Computed values

Within DFT-r2SCAN, a neutral Ge vacancy in TiGeO4 (I41md) (48-atom cell) is found to have an average outward displacement of the defect's nearest neighbors of 0.192 Å and a largest host-atom relaxation distance of 0.254 Å. A neutral missing Hf atom (VHf) (next to 6 N) in HfCrCN (P3m1) (48-atom supercell) was studied in DFT-r2SCAN, where its average outward displacement of the defect's nearest neighbors equals 0.146 Å and its largest host-atom relaxation distance equals 0.152 Å. A neutral missing F atom (VF) (site 1 of 2) in K₅F₄Cl (R-3m) (40-atom supercell) was studied in DFT-r2SCAN, where its average outward displacement of the defect's nearest neighbors equals 0.111 Å and its largest host-atom relaxation distance equals 0.120 Å. Within DFT-r2SCAN, a neutral missing Co atom (VCo) in Co₂IrNb (P4/mmm) (32-atom supercell) is found to have an average outward displacement of the defect's nearest neighbors of -0.006 Å and a largest host-atom relaxation distance of 0.076 Å. A neutral missing Ge atom (VGe) (site 3 of 3) in ordered Si₀.₅Ge₀.₃Sn₀.₂ (Imm2) (30-atom supercell) was studied in DFT-r2SCAN, where its average outward displacement of the defect's nearest neighbors equals -0.115 Å and its largest host-atom relaxation distance equals 0.182 Å. A neutral missing O atom (VO) (next to 2 Ge and 1 Si) in HfGe₂SiO₈ (C2/m) (24-atom supercell) was studied in DFT-HSE06, where its average outward displacement of the defect's nearest neighbors equals -0.082 Å and its largest host-atom relaxation distance equals 0.718 Å. A neutral missing As atom (VAs) (site 1 of 2) in Al₄NAs₃ (C2) (48-atom supercell) was studied in DFT-PBEsol, where its average outward displacement of the defect's nearest neighbors equals -0.280 Å and its largest host-atom relaxation distance equals 0.591 Å. Within DFT-r2SCAN, neutral Sn on the Y site (SnY) in SnYMg₂N (P4/mmm) (30-atom supercell) is found to have an average outward displacement of the defect's nearest neighbors of 0.108 Å and a largest host-atom relaxation distance of 0.109 Å. Within DFT-r2SCAN, a neutral In vacancy (next to 3 Ca and 6 Mg) in CaMgIn (P31m) (27-atom cell) is found to have an average outward displacement of the defect's nearest neighbors of -0.008 Å and a largest host-atom relaxation distance of 0.068 Å. Within DFT-r2SCAN, neutral Zn on the Te site (ZnTe) in Zn₂BeSe₂Te (P3m1) (24-atom supercell) is found to have an average outward displacement of the defect's nearest neighbors of 0.082 Å and a largest host-atom relaxation distance of 0.152 Å. Within DFT-r2SCAN, a neutral missing P atom (VP) in BiPd₄BaP₂ (P4/mmm) (32-atom supercell) is found to have an average outward displacement of the defect's nearest neighbors of -0.067 Å and a largest host-atom relaxation distance of 0.082 Å. Neutral antisite Cu on the B sublattice in B₂CuO₆Sn (P1̄) (30-atom cell) was studied in DFT-r2SCAN, where its average outward displacement of the defect's nearest neighbors equals 0.265 Å and its largest host-atom relaxation distance equals 0.654 Å.